DFT results

We ran r²SCAN with semicore states on an O atom (bonded to 3 In and 1 Ga at 1.89 to 2.29 Å) in amorphous In-Ga-Zn oxide (In:Ga:Zn = 10:1:1) (defect-free, quenched sample 2) (remark: such values missed their lab check; a learned potential made the glass) and found that its quadrupole coupling C_Q of ¹⁷O is -2.03 MHz.
We ran LAK on r²SCAN geometries on an O atom (bonded to 3 In and 1 Zn; 3.05 Å from the defect) at an O vacancy holding two H (charge +2; as one H on metal and a hydroxyl; the missing O was bonded to 3 In and 1 Zn; nearest metals In at 2.0 Å, In at 2.5 Å, In at 2.6 Å, Zn at 2.6 Å and In at 3.6 Å) in amorphous In-Ga-Zn oxide (In:Ga:Zn = 5:1:3) (remark: such values missed their lab check; a learned potential made the glass) and found that its quadrupole coupling C_Q of ¹⁷O is -2.23 MHz.
When an O atom (of a hydroxyl; neighbours In at 2.20 Å (which has 5 O), In at 2.23 Å (6 O), Zn at 2.31 Å (3 O); H at 0.981 Å; 0.98 Å from the defect) at interstitial H (charge -1; as a hydroxyl; nearest metals Zn at 2.6 Å, In at 2.6 Å, In at 2.7 Å, Ga at 2.8 Å and Ga at 3.1 Å) in amorphous In-Ga-Zn oxide (In:Ga:Zn = 4:2:3) is calculated with HSE06 on r²SCAN geometries (remark: such values missed their lab check; a learned potential made the glass; it may ionize in a larger cell; metals trap two of the electrons, and in HSE06 such forms are almost never as stable as charge +1), the quadrupole coupling C_Q of ¹⁷O is -5.27 MHz and the field-gradient asymmetry η is 0.47.
We ran LAK on r²SCAN geometries on an O atom (bonded to 1 In, 1 Ga and 1 Zn at 1.86 to 2.08 Å) in a-InGaZnO4 model prepared by cooling at 3 K/ps (defect-free, quenched sample 3) (remark: such values missed their lab check; a learned potential made the glass) and found that its quadrupole coupling C_Q of ¹⁷O is 4.09 MHz.
When an O atom (bonded to 1 In, 1 Ga and 1 Zn; to 1 In, 1 Ga and 2 Zn without the defect; 2.65 Å from the defect) at interstitial H (charge -1; as H on metal; nearest metals Zn at 1.7 Å, Zn at 1.7 Å, Zn at 2.9 Å, Ga at 3.0 Å and Zn at 3.3 Å) in amorphous mixed oxide of indium, gallium and zinc in the atomic proportions 1:3:6 is calculated with HSE06 on r²SCAN geometries (remark: such values missed their lab check; a learned potential made the glass; usually not the lowest form at this charge; includes a lasting rearrangement of the glass), the quadrupole coupling C_Q of ¹⁷O is 4.66 MHz.
We ran r2SCAN on an O atom (bonded to 2 In and 2 Zn; 3.97 Å from the defect) at an O vacancy (charge 0; the missing O was bonded to 2 In, 1 Ga and 1 Zn; nearest metals In at 1.9 Å, In at 2.2 Å, Ga at 2.4 Å, Zn at 3.0 Å and Zn at 3.4 Å) in amorphous In-Ga-Zn oxide (In:Ga:Zn = 2:1:3) (remark: such values missed their lab check; a learned potential made the glass; includes a lasting rearrangement of the glass) and found that its quadrupole coupling C_Q of ¹⁷O is 3.60 MHz and its field-gradient asymmetry η is 0.51.
We ran r2SCAN on an O atom (bonded to 1 In, 1 Ga and 1 Zn at 1.83 to 2.19 Å) in amorphous mixed oxide of indium, gallium and zinc in the atomic proportions 1:3:2 (defect-free, quenched sample 4) (remark: such values missed their lab check; a learned potential made the glass) and found that its quadrupole coupling C_Q of ¹⁷O is 4.52 MHz and its field-gradient asymmetry η is 0.21.
We ran r2SCAN on an O atom (bonded to 3 In and 1 Ga; 3.04 Å from the defect) at interstitial H (charge -1; as H on metal; nearest metals In at 1.8 Å, Zn at 1.8 Å, In at 2.8 Å, Zn at 2.8 Å and Zn at 3.0 Å) in amorphous mixed oxide of indium, gallium and zinc in the atomic proportions 3:1:2 (remark: such values missed their lab check; a learned potential made the glass; usually not the lowest form at this charge; includes a lasting rearrangement of the glass) and found that its quadrupole coupling C_Q of ¹⁷O is 3.48 MHz and its field-gradient asymmetry η is 0.15.
We ran r2SCAN on an O atom (bonded to 2 In and 1 Ga; 3.32 Å from the defect) at interstitial H (charge +1; as a hydroxyl; nearest metals Zn at 2.3 Å, Ga at 2.4 Å, Ga at 2.7 Å, Zn at 2.9 Å and Zn at 3.1 Å) in amorphous mixed oxide of indium, gallium and zinc in the atomic proportions 1:1:2 (remark: such values missed their lab check; a learned potential made the glass; includes a lasting rearrangement of the glass) and found that its quadrupole coupling C_Q of ¹⁷O is 4.99 MHz and its field-gradient asymmetry η is 0.23.
We ran HSE06 on r²SCAN geometries on an O atom (bonded to 3 Zn; to 1 In and 3 Zn without the defect; 1.92 Å from the defect) at interstitial H (charge -1; as a hydroxyl; nearest metals Zn at 2.2 Å, In at 2.6 Å, Zn at 2.9 Å, In at 3.1 Å and In at 3.1 Å) in amorphous indium zinc oxide with an atomic In:Zn ratio of 2:1 (remark: such values missed their lab check; a learned potential made the glass; the structure isn't a minimum in HSE06; it may ionize in a larger cell; metals trap two of the electrons, and in HSE06 such forms are almost never as stable as charge +1; includes a lasting rearrangement of the glass) and found that its quadrupole coupling C_Q of ¹⁷O is 3.53 MHz.
We ran r2SCAN on an O atom (bonded to 2 In and 1 Ga; 2.46 Å from the defect) at interstitial H (charge -1; as H on metal; nearest metals Ga at 1.5 Å, Ga at 3.0 Å, In at 3.0 Å, Ga at 3.1 Å and Ga at 3.2 Å) in amorphous indium gallium oxide with an atomic In:Ga ratio of 3:1 (remark: such values missed their lab check; a learned potential made the glass; usually not the lowest form at this charge) and found that its quadrupole coupling C_Q of ¹⁷O is 5.94 MHz and its field-gradient asymmetry η is 0.31.
When an O atom (bonded to 1 In and 3 Zn; 3.89 Å from the defect) at an O vacancy (charge +2; the missing O was bonded to 1 In, 1 Ga and 2 Zn; nearest metals In at 2.2 Å, Zn at 2.6 Å, Zn at 2.8 Å, Ga at 2.9 Å and Zn at 3.0 Å) in amorphous mixed oxide of indium, gallium and zinc in the atomic proportions 5:1:6 is calculated with HSE06 on r²SCAN geometries (remark: such values missed their lab check; a learned potential made the glass; the structure isn't a minimum in HSE06), the quadrupole coupling C_Q of ¹⁷O is -5.68 MHz.
When an O atom (bonded to 3 Ga at 1.85 to 2.16 Å) in Ga2O3 with an amorphous structure (defect-free, quenched sample 1) is calculated with r²SCAN with semicore states (remark: such values missed their lab check; a learned potential made the glass), the quadrupole coupling C_Q of ¹⁷O is -4.77 MHz.
We ran r2SCAN on an O atom (bonded to 3 Ga; 3.87 Å from the defect) (the higher in coupling of 2 such) at an O vacancy holding two H (charge +2; as one H on metal and a hydroxyl; the missing O was bonded to 3 Ga; nearest metals Ga at 1.8 Å, Ga at 1.9 Å, Ga at 2.2 Å, Ga at 3.4 Å and Ga at 3.7 Å) in amorphous gallium zinc oxide with an atomic Ga:Zn ratio of 5:1 (remark: such values missed their lab check; a learned potential made the glass) and found that its quadrupole coupling C_Q of ¹⁷O is 5.98 MHz and its field-gradient asymmetry η is 0.37.
When an O atom (bonded to 3 In and 1 Zn; 2.71 Å from the defect) at an O vacancy (charge 0; the missing O was bonded to 4 In; nearest metals In at 1.7 Å, In at 1.8 Å, In at 2.5 Å, Zn at 2.9 Å and In at 2.9 Å) in amorphous indium zinc oxide with an atomic In:Zn ratio of 1:2 is calculated with LAK on r²SCAN geometries (remark: such values missed their lab check; a learned potential made the glass; includes a lasting rearrangement of the glass), the quadrupole coupling C_Q of ¹⁷O is 2.61 MHz.
We ran r2SCAN on an O atom (bonded to 3 In and 1 Zn; 3.52 Å from the defect) at an O vacancy (charge 0; the missing O was bonded to 1 In, 1 Ga and 1 Zn; nearest metals Zn at 1.7 Å, In at 1.8 Å, Ga at 2.4 Å, Zn at 2.9 Å and In at 3.2 Å) in amorphous mixed oxide of indium, gallium and zinc in the atomic proportions 2:1:2 (remark: such values missed their lab check; a learned potential made the glass) and found that its quadrupole coupling C_Q of ¹⁷O is -2.02 MHz and its field-gradient asymmetry η is 0.48.
We ran HSE06 on r²SCAN geometries on an O atom (bonded to 1 In, 1 Ga and 1 Zn; 2.53 Å from the defect) at an O vacancy (charge +2; the missing O was bonded to 1 In and 2 Ga; nearest metals Ga at 2.0 Å, In at 2.1 Å, Ga at 2.3 Å, Zn at 2.7 Å and In at 3.4 Å) in amorphous mixed oxide of indium, gallium and zinc in the atomic proportions 3:1:1 (remark: such values missed their lab check; a learned potential made the glass; the sign means little, as η is near 1) and found that its quadrupole coupling C_Q of ¹⁷O is -3.80 MHz.
When an O atom (bonded to 2 In and 1 Ga; 2.44 Å from the defect) at an O vacancy (charge 0; the missing O was bonded to 2 In and 1 Ga; nearest metals In at 1.8 Å, In at 2.3 Å, Ga at 2.6 Å, Ga at 3.0 Å and Ga at 3.3 Å) in amorphous mixed oxide of indium, gallium and zinc in the atomic proportions 3:2:1 is calculated with LAK on r²SCAN geometries (remark: such values missed their lab check; a learned potential made the glass; it may ionize in a larger cell), the quadrupole coupling C_Q of ¹⁷O is 4.80 MHz.
We ran HSE06 on r²SCAN geometries on an O atom (bonded to 3 In; 2.98 Å from the defect) at an O vacancy (charge 0; the missing O was bonded to 1 In and 3 Zn; nearest metals Zn at 1.5 Å, Zn at 1.7 Å, Zn at 1.7 Å, Zn at 2.7 Å and In at 3.0 Å) in amorphous indium zinc oxide with an atomic In:Zn ratio of 1:1 (remark: such values missed their lab check; a learned potential made the glass; it may ionize in a larger cell; includes a lasting rearrangement of the glass) and found that its quadrupole coupling C_Q of ¹⁷O is 4.45 MHz.
We ran LAK on r²SCAN geometries on an O atom (bonded to 1 In, 1 Ga and 2 Zn; to 1 Ga and 3 Zn without the defect; 2.83 Å from the defect) at an O vacancy (charge 0; the missing O was bonded to 2 Ga and 1 Zn; nearest metals Ga at 1.4 Å, Ga at 1.6 Å, Zn at 1.7 Å, Ga at 3.1 Å and Ga at 3.5 Å) in amorphous In-Ga-Zn oxide (In:Ga:Zn = 1:1:4) (remark: such values missed their lab check; a learned potential made the glass) and found that its quadrupole coupling C_Q of ¹⁷O is 3.04 MHz.
We ran LAK on r²SCAN geometries on an O atom (bonded to 3 In and 1 Ga; to 4 In and 1 Ga without the defect; 2.87 Å from the defect) at an O vacancy holding two H (charge +2; as one H on metal and a hydroxyl; the missing O was bonded to 4 In; nearest metals In at 2.1 Å, In at 2.2 Å, In at 2.3 Å, In at 2.6 Å and In at 3.6 Å) in amorphous In-Ga oxide (In:Ga = 2:1) (remark: such values missed their lab check; a learned potential made the glass) and found that its quadrupole coupling C_Q of ¹⁷O is 0.81 MHz.